Zr2Ni2AlSb (I-42d) / r2SCAN meta-GGA / largest shear thickness coupling k2 0.3 % / largest clamped film e31f 0.25 C/m² / largest harvesting figure 0.28 GPa
MoO3 (P63) / r2SCAN meta-GGA / largest shear thickness coupling k2 52.5 % / largest clamped film e31f 2.98 C/m² / largest harvesting figure 39.4 GPa
RbAs (P212121) / r²SCAN+rVV10 and r²SCAN / largest shear thickness coupling k2 2.4 % / largest clamped film e31f 0.23 C/m² / largest harvesting figure 0.64 GPa
ZnMnSnO$_4$ (P4$_1$22) / r²SCAN+U and HSE06 / largest shear thickness coupling k2 0.0 % / largest clamped film e31f 0.10 C/m² / largest harvesting figure 0.1 GPa